First-principles data

surface-hydroxylated m-HfO2(-111) (2.3 OH_t and 2.3 OH_br per nm²), surface Hf atom (bonded to 6 O, and to O of the adsorbate; 1.7 Å below the adsorbate-free surface's top heavy atom) beside adsorbed atomic O, adsorbate coverage of 0.76 per nm²; r2SCAN ΔSCF on r2SCAN+rVV10 geometries (remark: its lab check passed, but had no case like this; less sure for a transition metal in a compound); Hf 4f7/2 relative binding energy (substrate line set to zero) 0.06 eV; Hf 4f7/2 initial-state shift vs. the substrate line -0.12 eV; relaxation contribution to the Hf 4f7/2 chemical shift with respect to the substrate peak 0.18 eV